Compound & Symmetry & Case & measured & Functional & Remark & Result \\
\hline
Nb2CrFe3 & P63/mmc & - & - & PBEsol & - & average volume per atom 13 Å3/atom \\
δ-Sb$_{2}$Te & - & - & - & vdW-DF-cx & - & density of electronic states g(E) within roughly 0.2 eV on either side of the Fermi level 0.066 states/eV per atom \\
Pu-Au-In compound Pu$_{2}$Au$_{2}$In & P4/mbm & - & - & r2SCAN-L & not the ground state & net magnetic moment μ 2.2 μB/atom \\
HfPtS$_{4}$ (hafnium platinum sulfide) & I4$_{1}$md & - & - & PET-MAD-S 1.6 (machine-learned potential) & - & softest optical mode frequency at q = 0 (negative if unstable) -45.60 cm-1 \\
C$_{6}$H$_{4}$BrNO$_{2}$ & P1 & pressure: 2 GPa & - & rVV10 & - & average volume per atom 10 Å3/atom \\
HfMn2As2 & I4/mmm & - & - & HSE06 & - & average volume per atom 15 Å3/atom \\
delta-GaSe & - & shear strain of +4.5% between the [1$\bar{1}$00] and [11$\bar{2}$0] directions & unstrained GaSe (phase not stated): electron mass = 0.17 m_e (in the basal plane, direct-gap conduction band minimum) & GLLB-SC & doubtful & electron effective mass m* 0.35 m_e \\
MgTl$_{2}$CdF$_{6}$ (magnesium thallium cadmium fluoride) & P4/mmm & pressure: 6 GPa & - & HSE06+BSE & - & RI at 589 nm (incl. excitons) 1.924 \\